Relaxed structures from a DFT study of an O vacancy near the interface of amorphous La2O3 on amorphous HfO2

They can include metastable forms and reference structures, such as a clean host or a free molecule. Learned potentials proposed many of the starting structures, and made any amorphous part.

A periodic cell (Hf40La36O133, charge +2), relaxed in HSE06:
209
Lattice="11 0 0 0 11 0 0 0 24.8596" pbc="T T T"
La 1.952 9.312 0.056
O 4.434 6.233 0.298
Hf 9.642 7.207 0.287
O 8.258 2.265 0.358
La 1.118 4.832 0.475
O 0.526 7.57 0.804
La 7.609 10.598 0.892
O 0.702 10.94 0.884
La 4.505 1.988 1.15
La 7.572 4.454 1.4
O 8.818 8.583 1.411
O 0.275 3.012 1.539
O 5.899 8.683 1.532
O 9.564 5.642 1.573
O 2.869 8.676 2.015
O 6.097 0.622 2.323
O 4.375 3.74 2.55
La 4.042 6.008 2.766
O 1.564 5.646 2.863
La 0.827 0.791 2.99
O 6.433 5.881 2.977
O 3.314 0.883 3.157
La 0.865 7.907 3.225
La 4.583 9.807 3.197
O 9.514 0.247 3.437
La 7.765 7.799 3.397
O 8.123 3.547 3.477
La 10.594 4.214 3.599
La 7.627 1.306 4.055
O 9.834 7.783 4.391
O 1.119 9.955 4.419
O 1.071 2.625 4.49
O 6.651 9.437 4.54
La 3.528 2.775 4.576
O 3.906 8.232 4.941
La 6.535 4.646 4.998
O 4.161 5.092 4.982
O 5.857 2.432 5.498
La 9.924 10.022 5.638
O 7.363 6.644 5.745
O 10.121 4.317 5.819
O 8.56 0.868 6.2
La 2.686 10.364 6.188
La 2.754 6.363 6.536
O 0.748 7.453 6.506
La 5.744 8.257 6.461
La 9.634 6.468 6.6
O 2.844 1.8 6.666
La 0.529 2.576 6.846
O 5.09 10.402 7.118
O 0.631 10.708 7.119
La 6.647 1.113 7.419
O 1.751 4.416 7.644
O 9.205 8.737 7.605
O 3.145 8.5 7.792
O 4.463 5.542 8.001
La 3.875 3.291 8.298
La 0.649 8.76 8.494
O 6.516 2.946 8.852
O 9.599 5.864 8.895
O 5.963 8.027 9.077
O 0.505 2.242 9.269
La 4.369 9.818 9.348
O 7.418 0.071 9.488
O 4.264 1.175 9.581
La 8.101 8.866 9.627
La 7.763 4.727 9.766
La 0.551 4.792 9.892
La 4.014 6.511 9.984
O 1.732 6.978 9.99
O 2.114 10.152 9.965
La 9.663 0.984 10.209
O 10.274 9.63 10.33
O 2.925 3.965 10.357
La 2.08 1.264 10.699
O 9.364 3.435 10.653
La 6.034 1.724 11.046
O 5.94 3.976 11.409
O 3.948 8.527 11.559
La 1.348 8.732 11.703
O 7.946 5.806 11.914
O 8.229 1.226 12.079
O 0.018 1.3 12.239
O 4.502 5.875 12.333
O 7.694 9.507 12.287
O 3.777 1.613 12.357
O 0.947 4.618 12.41
O 10.768 7.099 12.378
La 3.208 3.909 12.672
La 9.637 3.213 12.962
Hf 6.436 5.081 13.001
La 8.678 7.675 13.13
O 1.958 10.671 13.152
Hf 4.268 7.65 13.304
O 2.27 7.378 13.538
O 5.922 0.658 13.565
Hf 7.967 10.987 13.555
O 7.309 3.314 13.697
O 6.272 7.165 13.745
Hf 0.736 6.118 13.769
Hf 3.756 0.282 13.936
Hf 0.313 0.484 14.107
O 9.818 9.819 14.121
O 5.079 4.246 14.422
O 4.337 9.382 14.422
O 9.462 1.366 14.501
O 1.079 2.212 14.809
O 10.653 4.588 14.779
Hf 6.049 2.303 14.855
O 2.384 4.96 14.889
O 7.849 5.75 15
O 4.008 1.898 15.057
O 10.349 7.225 15.1
O 4.463 7.02 15.49
O 7.606 8.983 15.457
O 7.383 0.83 15.695
Hf 6.585 7.158 15.804
O 2.583 10.745 15.856
Hf 1.267 3.762 15.985
Hf 4.209 4.941 16.113
Hf 9.686 8.939 16.086
Hf 9.457 5.495 16.214
O 10.876 10.961 16.17
O 8.842 3.323 16.44
Hf 3.867 9.084 16.395
O 5.009 10.992 16.451
Hf 9.181 1.326 16.64
O 5.615 2.982 16.751
O 3.057 3.491 16.889
O 0.424 5.468 17.02
O 8.696 7.272 17.087
Hf 6.729 10.278 17.054
Hf 3.723 1.532 17.168
O 5.931 5.557 17.239
O 5.68 8.47 17.236
O 2.19 8.393 17.318
O 8.724 10.383 17.415
Hf 1.366 10.421 17.545
O 3.335 6.044 17.643
O 1.657 1.601 17.742
Hf 7.24 3.631 17.826
O 10.822 9.034 17.813
O 8.733 5.017 18.138
O 7.732 1.727 18.213
Hf 1.458 6.608 18.347
O 3.35 10.551 18.267
O 10.082 1.213 18.675
Hf 4.825 6.243 18.984
O 6.148 10.338 18.985
O 4.537 1.778 19.133
O 1.433 4.336 19.059
Hf 8.865 6.632 19.248
O 8.424 8.618 19.284
Hf 9.784 10.148 19.279
Hf 0.672 2.514 19.37
O 10.865 6.971 19.635
O 0.835 10.71 19.607
O 6.807 6.579 19.656
O 6.996 3.505 19.801
O 4.39 4.59 19.893
Hf 4.414 10.882 19.968
O 2.643 6.619 20.077
O 4.705 7.936 20.079
Hf 6.598 8.647 20.156
O 9.996 3.22 20.343
Hf 8.368 1.952 20.356
Hf 5.227 2.912 20.807
O 8.569 10.937 20.767
Hf 2.421 4.688 20.881
O 1.771 2.518 20.96
O 3.083 9.689 21.05
O 10.343 9.175 21.163
O 9.053 5.914 21.284
O 5.69 9.998 21.394
O 0.613 5.218 21.476
Hf 1.187 10.043 21.461
O 6.698 1.753 21.604
O 4.135 1.105 21.683
O 7.537 8.019 21.793
Hf 10.838 7.066 21.917
Hf 3.577 7.707 21.854
O 3.706 3.526 22.099
Hf 10.11 4.095 22.323
O 6.096 4.3 22.272
O 9.044 2.284 22.415
O 1.521 8.199 22.399
Hf 7.329 6.007 22.482
Hf 8.586 9.631 22.5
O 2.973 5.898 22.572
O 5.354 6.747 22.686
O 1.124 0.434 22.787
Hf 2.479 2.063 22.962
Hf 5.018 10.776 23.138
O 9.703 8.15 23.305
O 0.632 3.162 23.392
O 8.375 4.481 23.43
Hf 7.254 2.64 23.488
Hf 4.482 4.827 23.645
O 10.621 5.824 23.634
O 4.093 8.89 23.605
O 6.693 9.511 23.805
O 9.077 10.793 23.931
O 3.409 0.634 24.177
O 6.085 1.05 24.202
O 7.407 6.708 24.42
O 3.064 3.49 24.492
La 10.45 1.511 24.62
Hf 5.682 7.824 24.624
O 5.864 3.704 24.726

A periodic cell (Hf40La36O133, charge +1, net moment 1 μB), relaxed in HSE06:
209
Lattice="11 0 0 0 11 0 0 0 24.8596" pbc="T T T"
La 1.986 9.189 0.111
La 1.204 4.692 0.315
O 4.452 6.173 0.313
O 8.306 2.189 0.376
Hf 9.679 7.135 0.35
O 0.597 7.396 0.859
La 7.617 10.542 0.91
O 0.733 10.856 0.89
La 4.415 1.949 1.125
O 0.33 3.03 1.501
La 7.622 4.368 1.492
O 8.881 8.529 1.468
O 5.931 8.602 1.576
O 9.539 5.638 1.714
O 2.9 8.575 2.058
O 6.047 0.601 2.269
O 3.784 3.775 2.399
La 4.049 5.973 2.85
La 0.786 0.786 2.993
O 6.392 5.726 3.059
O 3.281 0.824 3.17
La 4.582 9.775 3.221
La 0.794 7.96 3.302
La 7.719 7.705 3.437
O 9.522 0.189 3.459
O 8.168 3.492 3.56
La 10.642 4.274 3.696
O 1.595 5.882 3.737
La 7.586 1.261 4.02
O 1.003 2.584 4.545
O 9.756 7.841 4.491
O 6.596 9.375 4.509
O 1.101 9.991 4.472
La 3.483 2.761 4.551
O 4.28 4.943 5.036
O 3.874 8.23 5.014
O 5.792 2.274 5.29
La 6.59 4.536 5.274
La 9.883 10.07 5.667
O 7.325 6.67 5.822
O 10.078 4.378 5.87
O 8.436 0.86 6.194
La 2.677 10.491 6.204
La 2.604 6.41 6.316
La 5.68 8.262 6.527
O 0.668 7.584 6.61
La 9.594 6.547 6.658
O 2.835 1.946 6.765
La 0.498 2.644 6.915
O 5.113 10.492 7.135
O 0.587 10.893 7.142
La 6.578 1.255 7.424
O 1.695 4.54 7.65
O 9.161 8.805 7.671
O 3.04 8.82 7.826
O 6.45 3.583 7.918
O 4.307 5.892 7.872
La 3.929 3.531 8.231
La 0.651 8.926 8.513
O 9.548 5.822 8.961
O 5.892 8.153 9.105
O 0.313 2.448 9.367
La 4.351 10.053 9.372
O 4.491 1.429 9.547
O 7.383 0.227 9.604
La 7.63 4.737 9.585
La 8.029 8.969 9.659
La 0.652 5.015 9.848
La 4.02 6.71 9.942
O 1.733 7.129 9.961
O 2.078 10.407 10.02
La 9.653 0.955 10.303
O 2.859 4.016 10.301
O 10.23 9.615 10.406
La 2.086 1.531 10.622
O 8.525 2.997 10.641
O 5.785 4.115 11.172
La 6.188 1.804 11.317
O 3.913 8.629 11.536
La 1.34 8.829 11.718
O 8.037 5.588 11.97
O 7.527 9.283 12.21
O 10.981 1.488 12.258
O 3.772 1.66 12.32
O 4.421 5.957 12.301
O 10.812 7.109 12.335
O 0.947 4.662 12.352
O 8.386 1.027 12.461
La 3.184 3.954 12.662
La 9.407 3.296 12.895
Hf 6.306 5.107 12.876
La 8.705 7.513 13.094
O 1.874 10.62 13.242
Hf 4.253 7.756 13.304
O 7.094 3.221 13.384
O 2.271 7.445 13.525
O 5.904 0.698 13.606
Hf 7.729 10.639 13.611
O 6.243 7.14 13.657
Hf 0.783 6.142 13.76
Hf 3.649 0.472 13.982
Hf 0.296 0.566 14.047
O 9.726 10.017 14.092
O 1.772 2.024 14.402
O 4.326 9.526 14.383
O 5.183 4.387 14.496
O 10.581 4.627 14.663
O 2.322 4.89 14.805
O 7.915 5.829 14.914
Hf 6.271 2.33 15.004
O 10.359 7.309 15.008
O 4.246 1.982 15.121
O 10.298 2.096 15.094
O 4.439 7.127 15.447
O 7.634 8.946 15.383
O 7.657 0.708 15.566
Hf 1.053 3.402 15.621
Hf 6.51 7.085 15.739
Hf 9.77 9.008 16.048
O 2.77 10.884 15.967
O 7.997 3.173 16.113
Hf 4.026 4.783 16.116
O 0.045 10.791 16.087
Hf 9.507 5.605 16.166
Hf 3.955 9.127 16.378
O 5.217 0.086 16.532
Hf 9.23 1.453 16.791
O 2.753 3.349 16.777
O 5.372 3.07 16.914
O 0.425 5.641 16.901
O 8.777 7.285 17.095
Hf 6.842 10.212 17.059
Hf 3.764 1.519 17.185
O 5.907 5.573 17.184
O 2.269 8.38 17.204
O 5.762 8.45 17.198
O 8.83 10.419 17.426
O 3.344 5.991 17.609
Hf 1.457 10.325 17.568
Hf 7.072 3.72 17.847
O 10.866 8.952 17.791
O 1.799 1.384 17.983
O 8.773 4.909 17.987
O 7.793 1.81 18.248
Hf 1.446 6.557 18.298
O 3.504 10.358 18.282
O 10.144 1.146 18.765
O 1.458 4.505 19.043
Hf 4.822 6.258 18.951
O 6.277 10.278 19.003
O 4.609 1.701 19.171
Hf 0.688 2.639 19.205
Hf 8.909 6.542 19.184
O 8.51 8.532 19.298
Hf 9.863 10.059 19.306
O 6.854 6.535 19.578
O 0.9 10.442 19.604
O 10.874 6.925 19.654
O 4.47 4.57 19.842
O 7.042 3.494 19.858
Hf 4.503 10.803 19.959
O 2.749 6.63 20.079
O 4.789 7.931 20.099
Hf 6.687 8.594 20.171
O 10.012 3.232 20.317
Hf 8.422 1.917 20.35
O 1.785 2.591 20.847
Hf 5.279 2.871 20.798
O 8.619 10.874 20.779
Hf 2.468 4.7 20.861
O 3.172 9.659 21.144
O 10.367 9.116 21.233
O 9.076 5.848 21.286
O 5.785 9.966 21.418
O 0.666 5.206 21.515
Hf 1.245 9.959 21.482
O 6.745 1.719 21.617
O 4.165 1.062 21.684
O 7.592 7.95 21.819
Hf 10.838 7.026 21.933
Hf 3.632 7.658 21.862
O 3.756 3.511 22.046
Hf 10.131 4.049 22.291
O 6.143 4.247 22.333
O 9.094 2.234 22.423
O 1.559 8.124 22.417
Hf 7.384 5.951 22.532
Hf 8.619 9.581 22.523
O 3.02 5.855 22.599
O 1.131 0.437 22.714
O 5.407 6.691 22.708
Hf 2.529 2.007 22.852
Hf 5.033 10.713 23.142
O 0.668 3.126 23.37
O 9.732 8.098 23.37
Hf 7.285 2.586 23.513
O 8.421 4.414 23.452
Hf 4.536 4.776 23.648
O 10.63 5.754 23.66
O 4.126 8.827 23.651
O 6.716 9.447 23.844
O 9.095 10.745 23.96
O 3.408 0.59 24.154
O 6.094 0.999 24.197
O 3.098 3.398 24.394
O 7.447 6.644 24.469
La 10.497 1.443 24.586
Hf 5.708 7.756 24.662
O 5.883 3.641 24.799

A periodic cell (Hf40La36O133), relaxed in HSE06:
209
Lattice="11 0 0 0 11 0 0 0 24.8596" pbc="T T T"
La 1.97 9.195 0.097
La 1.192 4.71 0.289
O 4.448 6.181 0.31
Hf 9.659 7.143 0.341
O 8.297 2.201 0.371
O 0.58 7.401 0.856
La 7.602 10.555 0.9
O 0.721 10.866 0.882
La 4.399 1.956 1.103
O 0.319 3.047 1.492
La 7.601 4.367 1.493
O 8.867 8.541 1.464
O 5.921 8.604 1.573
O 9.503 5.658 1.724
O 2.881 8.591 2.051
O 6.031 0.607 2.268
O 3.8 3.772 2.404
La 4.038 5.976 2.852
La 0.776 0.785 2.99
O 6.381 5.73 3.064
O 3.266 0.822 3.175
La 4.572 9.777 3.213
La 0.783 7.957 3.295
La 7.715 7.705 3.428
O 9.516 0.199 3.47
O 8.148 3.487 3.561
La 10.635 4.273 3.685
O 1.579 5.872 3.699
La 7.568 1.255 4.027
O 0.998 2.584 4.541
O 9.749 7.843 4.49
O 6.598 9.384 4.505
O 1.09 9.989 4.472
La 3.477 2.762 4.55
O 4.266 4.949 5.038
O 3.882 8.216 4.998
O 5.781 2.278 5.295
La 6.576 4.539 5.277
La 9.873 10.067 5.672
O 7.32 6.67 5.821
O 10.075 4.377 5.863
O 8.42 0.853 6.2
La 2.664 10.498 6.203
La 2.615 6.418 6.353
La 5.683 8.273 6.519
O 0.661 7.57 6.614
La 9.59 6.539 6.666
O 2.828 1.94 6.763
La 0.497 2.656 6.924
O 5.103 10.491 7.132
O 0.574 10.882 7.148
La 6.568 1.254 7.442
O 1.698 4.533 7.655
O 9.153 8.796 7.675
O 3.028 8.816 7.799
O 6.44 3.576 7.936
O 4.307 5.873 7.891
La 3.917 3.515 8.254
La 0.643 8.918 8.52
O 9.564 5.802 8.96
O 5.885 8.148 9.098
O 0.329 2.44 9.368
La 4.337 10.037 9.373
O 7.388 0.215 9.592
O 4.499 1.409 9.554
La 7.639 4.727 9.611
La 8.018 8.962 9.674
La 0.658 5.007 9.893
O 1.762 7.104 9.949
La 4.053 6.676 9.979
O 2.074 10.385 10.018
La 9.655 0.937 10.291
O 2.872 4.034 10.323
O 10.223 9.576 10.411
O 8.547 2.985 10.639
La 2.07 1.504 10.671
O 5.807 4.106 11.207
La 6.189 1.805 11.338
O 3.921 8.597 11.545
La 1.372 8.766 11.722
O 8.033 5.617 11.938
O 0.002 1.446 12.213
O 7.509 9.292 12.216
O 3.765 1.684 12.33
O 4.463 5.955 12.327
O 10.848 7.043 12.328
O 8.386 1.01 12.443
O 0.947 4.609 12.395
La 3.204 3.969 12.697
La 9.444 3.243 12.907
Hf 6.345 5.118 12.921
La 8.737 7.519 13.076
O 1.9 10.59 13.182
Hf 4.283 7.753 13.342
O 7.123 3.224 13.415
O 2.295 7.388 13.543
O 5.9 0.717 13.601
Hf 7.721 10.642 13.625
O 6.274 7.153 13.683
Hf 0.78 6.11 13.821
Hf 0.284 0.475 14.016
Hf 3.627 0.478 13.991
O 9.713 9.975 14.049
O 1.765 1.9 14.443
O 4.344 9.547 14.369
O 5.178 4.399 14.515
O 10.602 4.551 14.707
O 2.312 4.861 14.86
O 7.925 5.803 14.876
O 10.249 1.98 14.998
Hf 6.267 2.329 15.015
O 10.345 7.282 14.959
O 4.243 2.002 15.116
O 7.658 8.987 15.39
O 4.497 7.193 15.48
O 7.664 0.788 15.556
Hf 1.016 3.287 15.65
Hf 6.589 7.096 15.778
Hf 9.805 8.956 16.022
O 0.202 10.587 15.972
O 2.837 10.879 15.979
Hf 4.003 4.743 16.144
O 8.054 3.3 16.157
Hf 9.446 5.414 16.209
Hf 4.038 9.14 16.383
O 5.273 0.104 16.526
Hf 9.262 1.597 16.826
O 2.74 3.304 16.813
O 5.377 3.061 16.917
O 0.307 5.826 16.937
O 8.681 7.196 17.044
Hf 6.916 10.272 17.083
Hf 3.771 1.494 17.195
O 5.907 5.574 17.206
O 2.342 8.38 17.215
O 5.84 8.488 17.235
O 8.928 10.478 17.364
Hf 1.497 10.269 17.546
O 3.329 5.984 17.604
O 10.877 8.887 17.79
Hf 7.037 3.741 17.9
O 1.814 1.321 18.01
O 8.733 4.897 18.09
O 7.766 1.822 18.243
Hf 1.42 6.614 18.296
O 3.552 10.355 18.281
O 10.122 1.154 18.829
Hf 4.808 6.282 18.943
O 1.438 4.571 19.02
O 6.304 10.335 19.017
Hf 0.652 2.676 19.085
O 4.621 1.713 19.174
Hf 8.906 6.578 19.163
O 8.484 8.573 19.215
Hf 9.871 10.069 19.278
O 6.853 6.554 19.601
O 0.905 10.385 19.574
O 10.861 6.964 19.699
O 4.483 4.582 19.827
O 7.046 3.492 19.895
Hf 4.515 10.817 19.962
O 2.766 6.658 20.087
O 4.788 7.972 20.078
Hf 6.688 8.621 20.15
O 10.013 3.248 20.311
Hf 8.439 1.918 20.351
O 1.78 2.641 20.801
Hf 5.27 2.876 20.805
Hf 2.447 4.705 20.828
O 8.611 10.867 20.77
O 10.353 9.136 21.235
O 3.175 9.681 21.159
O 9.072 5.858 21.285
O 5.786 9.974 21.423
O 0.668 5.229 21.528
Hf 1.238 9.967 21.466
O 6.737 1.719 21.63
O 4.158 1.08 21.679
Hf 3.625 7.667 21.844
O 7.609 7.97 21.792
Hf 10.824 7.044 21.925
O 3.747 3.531 22.036
Hf 10.121 4.061 22.263
O 6.127 4.261 22.333
O 9.091 2.237 22.419
O 1.551 8.141 22.412
Hf 7.375 5.962 22.507
Hf 8.614 9.6 22.513
O 3.015 5.869 22.598
O 1.11 0.459 22.681
O 5.404 6.717 22.693
Hf 2.502 2.034 22.809
Hf 5.014 10.725 23.137
O 0.656 3.139 23.356
O 8.406 4.419 23.428
O 9.73 8.122 23.375
Hf 7.274 2.596 23.504
Hf 4.52 4.79 23.635
O 10.607 5.764 23.665
O 4.117 8.841 23.66
O 6.708 9.454 23.842
O 9.08 10.765 23.958
O 3.383 0.607 24.134
O 6.075 1.005 24.203
O 3.083 3.414 24.381
O 7.443 6.655 24.449
La 10.489 1.458 24.573
Hf 5.7 7.766 24.651
O 5.87 3.645 24.795

A periodic cell (Hf40La36O133), relaxed in HSE06:
209
Lattice="11 0 0 0 11 0 0 0 24.8596" pbc="T T T"
La 1.969 9.191 0.101
La 1.184 4.696 0.301
O 4.428 6.169 0.304
Hf 9.665 7.136 0.341
O 8.281 2.184 0.368
O 0.575 7.41 0.86
La 7.586 10.54 0.89
O 0.723 10.861 0.877
La 4.4 1.94 1.105
O 8.846 8.529 1.447
O 0.317 3.027 1.493
La 7.605 4.364 1.471
O 5.907 8.596 1.566
O 9.519 5.633 1.697
O 2.885 8.588 2.054
O 6.039 0.596 2.27
O 3.826 3.762 2.398
La 4.038 5.963 2.842
La 0.795 0.783 2.983
O 3.283 0.824 3.142
O 6.394 5.723 3.052
La 4.574 9.773 3.221
La 0.812 7.952 3.319
La 7.715 7.709 3.421
O 9.539 0.196 3.458
O 8.164 3.489 3.542
La 10.646 4.259 3.676
O 1.591 5.848 3.659
La 7.599 1.253 4.007
O 1.027 2.583 4.527
La 3.506 2.746 4.549
O 9.753 7.853 4.463
O 6.598 9.374 4.506
O 1.118 9.999 4.469
O 4.282 4.953 5.026
O 3.877 8.221 5.011
La 6.597 4.538 5.235
O 5.812 2.285 5.274
La 9.896 10.067 5.681
O 7.336 6.657 5.808
O 10.095 4.372 5.854
O 8.443 0.854 6.178
La 2.667 10.434 6.224
La 2.638 6.394 6.361
O 0.694 7.601 6.537
La 5.701 8.252 6.529
La 9.619 6.548 6.625
O 2.867 1.921 6.739
La 0.555 2.634 6.903
O 5.078 10.461 7.126
O 0.597 10.838 7.162
La 6.572 1.231 7.409
O 1.714 4.523 7.652
O 9.147 8.804 7.664
O 3.054 8.704 7.832
O 4.321 5.826 7.912
O 6.461 3.498 8.029
La 3.921 3.489 8.295
La 0.648 8.842 8.538
O 9.626 5.924 8.908
O 5.919 8.158 9.089
O 0.503 2.361 9.314
La 4.347 9.966 9.365
O 7.44 0.267 9.518
O 4.448 1.351 9.589
La 7.73 4.787 9.597
La 8.054 8.989 9.676
La 0.576 4.911 9.908
La 3.969 6.638 9.977
O 1.7 7.084 10.011
O 2.092 10.309 10.024
La 9.713 1.009 10.211
O 2.889 4.051 10.372
O 10.245 9.633 10.378
O 9.142 3.361 10.577
La 2.128 1.421 10.709
O 5.895 4.071 11.153
La 6.111 1.776 11.307
O 3.924 8.579 11.561
O 7.853 5.919 11.768
La 1.318 8.825 11.766
O 8.339 1.175 12.141
O 0.081 1.355 12.222
O 4.432 5.899 12.324
O 7.655 9.523 12.33
O 3.825 1.667 12.382
O 0.92 4.649 12.411
O 10.787 7.111 12.38
La 3.14 3.948 12.75
Hf 6.366 5.135 12.84
La 9.604 3.227 12.898
La 8.673 7.655 13.113
O 2.011 10.705 13.22
Hf 4.241 7.699 13.322
O 7.198 3.304 13.379
O 6.009 0.76 13.595
O 2.24 7.451 13.556
Hf 8.029 10.964 13.628
O 6.234 7.177 13.69
Hf 0.732 6.151 13.828
Hf 3.836 0.365 13.993
Hf 0.378 0.557 14.136
O 9.848 9.862 14.125
O 4.394 9.436 14.417
O 5.19 4.36 14.473
O 9.56 1.49 14.555
O 1.322 2.233 14.665
O 10.601 4.535 14.729
O 2.361 5.016 14.885
O 7.901 5.823 14.865
Hf 6.268 2.439 14.961
O 10.32 7.229 15.039
O 4.187 1.966 15.082
O 4.449 7.055 15.475
O 7.652 8.936 15.46
O 7.471 0.767 15.677
Hf 6.559 7.103 15.757
O 2.709 10.854 15.904
Hf 1.111 3.65 15.992
O 8.082 3.313 16.095
Hf 4.093 4.907 16.101
Hf 9.725 8.912 16.07
Hf 9.399 5.376 16.177
O 10.973 10.969 16.179
Hf 3.94 9.097 16.409
O 5.107 10.993 16.496
Hf 9.268 1.45 16.703
O 5.452 3 16.864
O 2.917 3.437 16.862
O 0.397 5.631 16.899
Hf 6.822 10.239 17.035
O 8.719 7.168 17.078
Hf 3.772 1.525 17.16
O 5.915 5.561 17.204
O 2.222 8.384 17.197
O 5.743 8.436 17.222
O 8.813 10.417 17.422
Hf 1.436 10.351 17.549
O 3.336 6.046 17.637
O 10.848 8.943 17.765
Hf 7.088 3.664 17.868
O 1.821 1.417 17.973
O 8.737 4.872 18.084
O 7.847 1.809 18.216
Hf 1.42 6.577 18.303
O 3.463 10.347 18.274
O 10.112 1.109 18.892
O 1.427 4.504 19.007
Hf 4.823 6.25 18.966
O 6.242 10.301 18.987
O 4.612 1.695 19.146
Hf 0.592 2.619 19.162
Hf 8.882 6.539 19.176
O 8.471 8.53 19.251
Hf 9.838 10.05 19.292
O 6.838 6.529 19.62
O 0.896 10.403 19.579
O 10.852 6.937 19.653
O 4.446 4.559 19.843
O 7.02 3.445 19.873
Hf 4.471 10.8 19.943
O 2.708 6.634 20.092
O 4.767 7.932 20.093
Hf 6.666 8.612 20.152
Hf 8.417 1.888 20.339
O 9.962 3.251 20.325
O 1.743 2.609 20.836
Hf 5.253 2.849 20.797
Hf 2.43 4.675 20.831
O 8.557 10.827 20.778
O 3.148 9.652 21.144
O 10.343 9.112 21.226
O 9.06 5.855 21.293
O 5.749 9.964 21.402
O 0.64 5.201 21.506
Hf 1.22 9.953 21.468
O 6.715 1.695 21.63
O 4.13 1.06 21.659
Hf 3.598 7.645 21.849
O 7.566 7.957 21.805
Hf 10.817 7.02 21.924
O 3.731 3.504 22.04
Hf 10.103 4.043 22.28
O 6.116 4.242 22.319
O 9.077 2.214 22.423
O 1.534 8.125 22.42
Hf 7.355 5.95 22.508
Hf 8.595 9.574 22.516
O 2.99 5.842 22.593
O 1.096 0.437 22.692
O 5.378 6.688 22.696
Hf 2.486 2.014 22.827
Hf 5.004 10.713 23.124
O 0.64 3.124 23.368
O 8.392 4.407 23.434
O 9.711 8.088 23.361
Hf 7.261 2.578 23.497
Hf 4.508 4.771 23.631
O 4.104 8.826 23.645
O 10.613 5.75 23.661
O 6.689 9.444 23.831
O 9.077 10.736 23.959
O 3.378 0.589 24.128
O 6.064 0.991 24.196
O 3.071 3.398 24.388
O 7.42 6.639 24.449
La 10.473 1.439 24.58
Hf 5.683 7.752 24.648
O 5.862 3.636 24.783
